Relaxed structures from a DFT study of interstitial Al at the C core of the Lomer edge dislocation in SiC (F-43m)

They can include metastable forms and reference structures, such as a clean host or a free molecule. Learned potentials proposed many of the starting structures, and made any amorphous part.

The defect in the dipole's cell (AlC280Si280, charge +1, net moment 2 μB), relaxed in r2SCAN:
561
Lattice="15.3561 -15.482 -1.5404 15.3562 15.482 1.5401 0 0 12.3218" pbc="T T T"
Si 15.361 -13.795 0.006
C 16.998 -12.715 0.002
C 13.97 -12.616 0.012
Si 18.82 -9.451 0.001
Si 15.748 -9.395 0.002
Si 12.738 -9.321 0.002
Si 9.727 -9.214 0.001
C 20.416 -8.366 0
C 14.274 -8.268 0.001
C 17.307 -8.309 0.001
C 8.185 -8.204 0
C 11.267 -8.214 0.001
Si 6.652 -5.168 0
Si 9.721 -5.169 0
Si 12.721 -5.08 0
Si 15.703 -5 0
Si 18.764 -4.975 0
Si 21.852 -4.977 0
Si 25.088 -4.988 0
C 8.187 -4.181 0
C 5.184 -4.063 0
C 11.188 -4.064 0
C 14.144 -3.911 0
C 17.176 -3.869 0
C 20.266 -3.817 0
C 23.394 -3.827 0
C 26.708 -3.713 0
Al 24.908 -2.331 0
Si 7.048 -1.042 0
Si 9.34 -1.042 0
Si 4.208 -0.674 0
Si 12.187 -0.677 0
Si 1.188 -0.568 0
Si 15.226 -0.582 0
Si 18.313 -0.517 0
Si 28.859 -0.464 0
Si 21.497 -0.369 0
Si 25.87 -0.097 0
C 15.108 -14.888 1.542
Si 17.136 -11.626 1.544
C 18.764 -10.562 1.543
C 15.678 -10.481 1.546
C 12.684 -10.372 1.545
Si 8.185 -7.191 1.541
Si 11.266 -7.194 1.541
Si 14.276 -7.202 1.542
Si 17.305 -7.204 1.543
Si 20.398 -7.234 1.549
Si 23.514 -7.228 1.547
C 6.641 -6.183 1.541
C 9.729 -6.183 1.541
C 12.768 -6.125 1.541
C 15.772 -6.089 1.542
C 18.839 -6.091 1.544
Si 8.19 -3.179 1.54
Si 5.265 -3.021 1.541
Si 11.117 -3.021 1.54
Si 14.017 -2.826 1.54
Si 17.041 -2.766 1.54
Si 20.12 -2.692 1.545
C 9.603 -2.05 1.541
C 6.78 -2.05 1.54
C 3.955 -1.756 1.54
C 12.432 -1.758 1.54
C 15.432 -1.671 1.54
C 18.487 -1.615 1.539
C 28.664 -1.575 1.54
C 21.584 -1.499 1.547
C 25.728 -1.277 1.471
Si 6.251 1.438 1.541
Si 10.137 1.436 1.541
Si 3.076 1.606 1.542
Si 13.319 1.599 1.541
Si 16.405 1.662 1.541
Si 19.429 1.753 1.541
Si 22.272 2.061 1.536
Si 24.852 2.105 1.549
C 8.191 2.412 1.541
C 4.796 2.659 1.541
C 11.59 2.659 1.541
C 14.755 2.759 1.541
C 17.81 2.824 1.54
C 20.71 3.025 1.536
C 26.41 3.059 1.546
C 23.545 3.316 1.54
Si 6.612 5.938 1.541
Si 9.749 5.945 1.54
Si 12.903 6.041 1.54
Si 15.984 6.084 1.54
Si 18.996 6.154 1.54
Si 22.002 6.266 1.54
C 8.178 7.109 1.54
C 11.295 7.136 1.54
C 14.415 7.182 1.54
C 17.457 7.212 1.54
C 20.461 7.267 1.54
Si 19.005 10.404 1.54
Si 12.916 10.545 1.54
Si 16.012 10.489 1.54
C 14.531 11.632 1.54
C 17.579 11.575 1.54
Si 14.097 -11.543 1.552
C 21.941 -6.076 1.555
Si 23.078 -2.696 1.576
Si 27.025 -2.594 1.586
Si 27.731 1.827 1.567
Si 15.336 -13.806 3.085
C 16.983 -12.72 3.082
C 13.937 -12.639 3.086
Si 18.82 -9.45 3.085
Si 15.748 -9.394 3.085
Si 12.736 -9.319 3.084
Si 9.725 -9.214 3.082
C 20.418 -8.367 3.088
C 14.273 -8.267 3.083
C 17.309 -8.308 3.084
C 8.184 -8.203 3.081
C 11.265 -8.213 3.082
Si 6.651 -5.168 3.081
Si 9.722 -5.168 3.081
Si 12.724 -5.078 3.081
Si 15.711 -4.997 3.082
Si 18.784 -4.966 3.086
Si 21.905 -4.919 3.099
Si 25.112 -4.854 3.071
C 8.187 -4.18 3.081
C 5.184 -4.062 3.081
C 11.19 -4.063 3.081
C 14.15 -3.91 3.081
C 17.189 -3.867 3.081
C 20.292 -3.808 3.085
C 26.769 -3.762 3.071
C 23.469 -3.726 3.104
Si 7.044 -1.042 3.081
Si 9.338 -1.042 3.081
Si 4.196 -0.675 3.081
Si 12.189 -0.678 3.081
Si 1.161 -0.572 3.082
Si 15.231 -0.584 3.082
Si 18.323 -0.517 3.083
Si 28.794 -0.481 3.09
Si 21.5 -0.362 3.093
Si 25.623 -0.32 3.067
C 5.911 0.38 3.081
C 10.474 0.379 3.081
C 2.822 0.521 3.081
C 13.566 0.516 3.081
C 16.647 0.575 3.082
C 19.74 0.665 3.082
C 27.389 0.712 3.09
C 22.729 1.038 3.073
C 24.38 1.058 3.07
Si 8.189 3.578 3.082
Si 4.913 3.761 3.083
Si 11.465 3.763 3.081
Si 14.604 3.851 3.081
Si 17.654 3.914 3.081
Si 20.612 4.085 3.078
Si 26.486 4.106 3.088
Si 23.543 4.281 3.082
C 6.598 4.784 3.083
C 9.777 4.789 3.081
C 12.967 4.926 3.081
C 16.064 4.992 3.08
C 19.056 5.096 3.079
C 22.012 5.259 3.081
C 25.073 5.263 3.082
Si 11.299 8.274 3.085
Si 14.41 8.294 3.079
Si 17.449 8.28 3.081
Si 20.461 8.287 3.081
C 9.727 9.439 3.092
C 12.857 9.424 3.077
C 15.949 9.399 3.081
C 18.957 9.358 3.081
Si 14.718 12.734 3.084
Si 17.727 12.66 3.081
C 16.323 13.823 3.079
C 15.083 -14.898 4.621
Si 14.086 -11.553 4.621
Si 17.13 -11.629 4.621
C 18.761 -10.565 4.622
C 15.671 -10.486 4.621
C 12.678 -10.376 4.621
Si 8.185 -7.19 4.621
Si 11.267 -7.192 4.621
Si 14.279 -7.199 4.621
Si 17.313 -7.199 4.623
Si 20.416 -7.219 4.627
Si 23.536 -7.203 4.622
C 6.64 -6.182 4.621
C 9.73 -6.182 4.621
C 12.771 -6.123 4.621
C 15.778 -6.087 4.622
C 18.852 -6.085 4.624
C 21.965 -6.053 4.632
Si 8.188 -3.177 4.621
Si 5.256 -3.02 4.621
Si 11.12 -3.02 4.621
Si 14.029 -2.825 4.621
Si 17.077 -2.764 4.621
Si 20.227 -2.675 4.622
Si 26.847 -2.648 4.623
Si 23.524 -2.524 4.618
C 9.603 -2.05 4.621
C 6.774 -2.05 4.621
C 3.939 -1.757 4.62
C 12.439 -1.759 4.621
C 15.452 -1.672 4.621
C 18.54 -1.616 4.62
C 28.55 -1.598 4.617
C 21.747 -1.487 4.619
C 25.331 -1.471 4.596
Si 6.244 1.436 4.622
Si 10.137 1.436 4.621
Si 3.063 1.602 4.622
Si 13.32 1.599 4.622
Si 16.406 1.661 4.622
Si 19.427 1.754 4.623
Si 27.677 1.778 4.629
Si 22.257 2.068 4.617
Si 24.84 2.077 4.619
C 8.19 2.411 4.622
C 4.789 2.657 4.622
C 11.591 2.659 4.621
C 14.755 2.759 4.621
C 17.808 2.826 4.621
C 20.701 3.032 4.619
C 26.392 3.046 4.622
C 23.544 3.307 4.618
Si 6.615 5.941 4.625
Si 9.751 5.947 4.623
Si 12.903 6.043 4.622
Si 15.983 6.085 4.62
Si 18.996 6.153 4.62
Si 22.001 6.264 4.622
C 8.181 7.111 4.626
C 11.296 7.138 4.623
C 14.415 7.184 4.619
C 17.457 7.212 4.621
C 20.461 7.266 4.621
Si 19.005 10.405 4.622
Si 12.925 10.545 4.624
Si 16.015 10.492 4.623
C 14.537 11.628 4.62
C 17.58 11.575 4.621
Si 15.336 -13.807 6.157
C 16.983 -12.721 6.16
C 13.937 -12.639 6.156
Si 15.75 -9.394 6.158
Si 18.823 -9.449 6.16
Si 12.736 -9.319 6.158
Si 9.726 -9.213 6.16
C 20.422 -8.365 6.161
C 14.274 -8.267 6.16
C 17.311 -8.308 6.16
C 8.184 -8.203 6.161
C 11.266 -8.213 6.16
Si 6.65 -5.167 6.161
Si 9.723 -5.167 6.161
Si 12.728 -5.077 6.161
Si 15.72 -4.994 6.161
Si 18.803 -4.957 6.161
Si 21.949 -4.881 6.161
Si 25.12 -4.858 6.161
C 8.187 -4.18 6.161
C 5.181 -4.062 6.161
C 11.192 -4.063 6.161
C 14.156 -3.91 6.161
C 17.202 -3.865 6.161
C 20.323 -3.797 6.161
C 26.756 -3.776 6.161
C 23.537 -3.68 6.161
Si 7.041 -1.042 6.161
Si 9.337 -1.041 6.161
Si 4.188 -0.677 6.161
Si 12.191 -0.678 6.161
Si 1.141 -0.577 6.161
Si 15.238 -0.585 6.161
Si 18.338 -0.519 6.161
Si 28.751 -0.503 6.161
Si 21.534 -0.368 6.161
Si 25.547 -0.36 6.161
C 5.905 0.378 6.161
C 10.475 0.378 6.161
C 2.811 0.518 6.161
C 13.569 0.515 6.161
C 16.653 0.574 6.161
C 19.75 0.665 6.161
C 27.343 0.681 6.161
C 22.726 1.054 6.161
C 24.364 1.061 6.161
Si 8.189 3.579 6.162
Si 4.912 3.761 6.162
Si 11.465 3.764 6.162
Si 14.603 3.852 6.161
Si 17.652 3.915 6.161
Si 20.609 4.086 6.161
Si 26.48 4.099 6.161
Si 23.543 4.273 6.161
C 6.598 4.784 6.163
C 9.778 4.79 6.162
C 12.967 4.928 6.162
C 16.063 4.993 6.161
C 19.054 5.097 6.161
C 22.013 5.255 6.161
C 25.07 5.26 6.161
Si 11.296 8.293 6.16
Si 14.41 8.294 6.161
Si 17.449 8.281 6.162
Si 20.461 8.288 6.161
C 12.868 9.418 6.16
C 15.95 9.399 6.162
C 18.957 9.359 6.162
C 9.738 9.47 6.154
Si 14.653 12.732 6.162
Si 17.703 12.661 6.161
C 16.283 13.818 6.16
C 15.108 -14.888 7.7
Si 17.136 -11.627 7.697
Si 14.097 -11.544 7.69
C 18.764 -10.564 7.698
C 15.679 -10.481 7.695
C 12.685 -10.372 7.697
Si 8.186 -7.191 7.701
Si 11.267 -7.193 7.7
Si 14.28 -7.201 7.7
Si 17.313 -7.2 7.698
Si 20.416 -7.22 7.694
Si 23.536 -7.203 7.7
C 6.641 -6.182 7.701
C 9.731 -6.183 7.701
C 12.771 -6.124 7.701
C 15.778 -6.088 7.7
C 18.851 -6.086 7.697
C 21.965 -6.053 7.69
Si 8.188 -3.177 7.701
Si 5.256 -3.02 7.701
Si 11.12 -3.021 7.701
Si 14.029 -2.825 7.701
Si 17.077 -2.764 7.701
Si 20.227 -2.675 7.7
Si 26.847 -2.648 7.699
Si 23.524 -2.524 7.704
C 9.603 -2.05 7.701
C 6.774 -2.05 7.701
C 3.939 -1.757 7.702
C 12.439 -1.759 7.701
C 15.452 -1.672 7.701
C 18.54 -1.616 7.702
C 28.55 -1.598 7.704
C 21.747 -1.487 7.703
C 25.331 -1.471 7.726
Si 6.245 1.436 7.701
Si 10.137 1.436 7.701
Si 3.063 1.601 7.7
Si 13.32 1.599 7.701
Si 16.406 1.662 7.7
Si 19.427 1.754 7.699
Si 27.677 1.778 7.692
Si 22.257 2.068 7.705
Si 24.84 2.077 7.703
C 8.191 2.411 7.701
C 4.79 2.656 7.701
C 11.591 2.659 7.701
C 14.755 2.759 7.701
C 17.807 2.826 7.701
C 20.701 3.032 7.703
C 26.392 3.046 7.7
C 23.544 3.307 7.704
Si 6.62 5.946 7.701
Si 9.753 5.953 7.701
Si 12.901 6.047 7.701
Si 15.983 6.085 7.701
Si 18.996 6.153 7.702
Si 22.001 6.264 7.7
C 8.188 7.119 7.701
C 11.296 7.145 7.701
C 14.417 7.182 7.701
C 17.457 7.211 7.702
C 20.461 7.266 7.701
Si 19.002 10.406 7.701
Si 12.919 10.546 7.701
Si 16.009 10.495 7.701
C 14.527 11.628 7.701
C 17.574 11.576 7.701
Si 15.361 -13.795 9.235
C 16.998 -12.715 9.239
C 13.97 -12.616 9.229
Si 18.822 -9.451 9.237
Si 15.75 -9.395 9.238
Si 12.738 -9.32 9.239
Si 9.728 -9.214 9.24
C 20.419 -8.367 9.234
C 14.275 -8.268 9.24
C 17.31 -8.309 9.238
C 8.186 -8.204 9.241
C 11.268 -8.214 9.24
Si 6.652 -5.168 9.241
Si 9.722 -5.168 9.241
Si 12.724 -5.079 9.241
Si 15.711 -4.997 9.24
Si 18.783 -4.966 9.236
Si 21.905 -4.92 9.223
C 8.187 -4.181 9.241
C 5.184 -4.062 9.241
C 11.191 -4.063 9.241
C 14.15 -3.911 9.241
C 17.189 -3.867 9.241
C 20.292 -3.809 9.237
C 23.468 -3.726 9.218
Si 7.044 -1.042 9.241
Si 9.338 -1.042 9.241
Si 4.197 -0.676 9.241
Si 12.189 -0.678 9.241
Si 1.161 -0.573 9.24
Si 15.231 -0.584 9.241
Si 18.322 -0.517 9.239
Si 28.794 -0.481 9.231
Si 21.5 -0.362 9.229
C 5.911 0.38 9.242
C 10.474 0.379 9.241
C 2.822 0.521 9.241
C 13.566 0.516 9.241
C 16.647 0.575 9.24
C 19.74 0.665 9.24
C 27.389 0.711 9.232
C 22.729 1.038 9.249
Si 8.191 3.579 9.24
Si 4.914 3.761 9.239
Si 11.466 3.764 9.241
Si 14.603 3.852 9.241
Si 17.654 3.914 9.241
Si 20.612 4.085 9.244
Si 26.486 4.106 9.234
Si 23.543 4.28 9.24
C 6.6 4.784 9.239
C 9.779 4.79 9.24
C 12.967 4.928 9.241
C 16.063 4.992 9.242
C 19.056 5.096 9.243
C 22.012 5.259 9.241
C 25.073 5.263 9.24
Si 11.296 8.293 9.243
Si 14.41 8.294 9.241
Si 17.449 8.281 9.241
Si 20.461 8.288 9.241
C 12.868 9.418 9.242
C 15.95 9.399 9.241
C 18.957 9.359 9.241
C 9.738 9.47 9.248
Si 14.653 12.732 9.241
Si 17.703 12.661 9.241
C 16.283 13.818 9.243
Si 25.112 -4.854 9.251
C 26.769 -3.762 9.25
Si 25.623 -0.321 9.255
C 24.38 1.058 9.252
Si 23.077 -2.696 10.745
Si 27.026 -2.594 10.736
C 15.144 -14.877 10.782
Si 17.14 -11.625 10.781
Si 14.101 -11.542 10.781
C 18.766 -10.562 10.78
C 15.681 -10.481 10.781
C 12.688 -10.372 10.781
Si 8.186 -7.191 10.781
Si 11.266 -7.194 10.781
Si 14.276 -7.203 10.781
Si 17.305 -7.204 10.78
Si 20.398 -7.234 10.773
Si 23.514 -7.228 10.775
C 6.641 -6.183 10.781
C 9.73 -6.183 10.781
C 12.769 -6.125 10.781
C 15.772 -6.09 10.781
C 18.839 -6.091 10.778
C 21.941 -6.076 10.767
Si 8.191 -3.179 10.782
Si 5.265 -3.021 10.782
Si 11.117 -3.022 10.781
Si 14.017 -2.826 10.781
Si 17.041 -2.767 10.781
Si 20.12 -2.692 10.777
C 9.603 -2.05 10.781
C 6.78 -2.05 10.782
C 3.955 -1.756 10.782
C 12.432 -1.758 10.782
C 15.432 -1.671 10.782
C 18.487 -1.615 10.782
C 28.664 -1.575 10.782
C 21.584 -1.499 10.775
Si 6.252 1.438 10.781
Si 10.137 1.436 10.781
Si 3.076 1.606 10.78
Si 13.319 1.599 10.781
Si 16.405 1.662 10.781
Si 19.429 1.754 10.781
Si 27.731 1.826 10.754
Si 22.271 2.061 10.786
Si 24.852 2.105 10.773
C 8.192 2.412 10.781
C 4.796 2.658 10.781
C 11.591 2.659 10.781
C 14.755 2.759 10.781
C 17.81 2.824 10.782
C 20.71 3.025 10.785
C 26.41 3.059 10.775
C 23.545 3.316 10.782
Si 6.616 5.941 10.778
Si 9.751 5.947 10.78
Si 12.903 6.043 10.781
Si 15.983 6.085 10.782
Si 18.996 6.154 10.782
Si 22.002 6.266 10.781
C 8.182 7.11 10.777
C 11.297 7.137 10.78
C 14.415 7.184 10.783
C 17.457 7.212 10.782
C 20.461 7.267 10.781
Si 19.005 10.405 10.781
Si 12.925 10.545 10.779
Si 16.015 10.492 10.779
C 14.537 11.628 10.783
C 17.58 11.575 10.782
C 25.728 -1.277 10.851
C 5.918 0.381 12.322
C 10.473 0.379 12.322
C 2.838 0.525 12.322
C 13.564 0.517 12.322
C 16.644 0.576 12.322
C 19.74 0.662 12.322
C 27.521 0.806 12.322
C 22.764 1.016 12.322
C 24.442 1.094 12.322
Si 8.19 3.578 12.321
Si 4.915 3.762 12.321
Si 11.466 3.763 12.322
Si 14.604 3.851 12.322
Si 17.655 3.914 12.322
Si 20.613 4.086 12.322
Si 26.491 4.106 12.322
Si 23.546 4.282 12.322
C 6.599 4.785 12.321
C 9.778 4.789 12.321
C 12.968 4.926 12.322
C 16.064 4.992 12.322
C 19.057 5.096 12.322
C 22.013 5.259 12.322
C 25.076 5.263 12.322
Si 11.3 8.274 12.318
Si 14.41 8.294 12.324
Si 17.449 8.281 12.321
Si 20.461 8.288 12.322
C 9.727 9.439 12.311
C 12.857 9.424 12.325
C 15.949 9.399 12.321
C 18.957 9.358 12.321
Si 14.719 12.734 12.319
Si 17.727 12.66 12.321
C 16.323 13.823 12.323
